{"compound": "CH3CH2OH* → CH3CH2O* + H* on Ru(0001) precovered with 5.9 Cl/nm²", "system": "1.02 nm² cell", "method": "rev-vdW-DF2", "d(O–H) at the transition state for the bond being cleaved [Å]": 1.44, "transition-state imaginary-mode wavenumber with immobile slab atoms, sign dropped [cm-1]": 1170, "net atomic Bader charges summed over the adsorbate in the transition state [e]": -0.30, "ZPE correction to the forward barrier [eV]": -0.23}
{"compound": "the reaction CH3OH* → CH3O* + H* on Al/Ru-terminated RuAl(110)", "method": "rev-vdW-DF2", "d(O–H) at the transition state for the bond being cleaved [Å]": 1.27, "transition-state imaginary-mode wavenumber with immobile slab atoms, sign dropped [cm-1]": 1100, "net atomic Bader charges summed over the adsorbate in the transition state [e]": -0.46, "ZPE correction to the forward barrier [eV]": -0.21}